* TaSiC2 [P63mc], neutral Si-on-Ta antisite, 32-atom cell, from the pure elements: revPBE (remark: doubtful: it includes the strain energy of another functional's geometry) defect formation enthalpy ΔHf -0.1 eV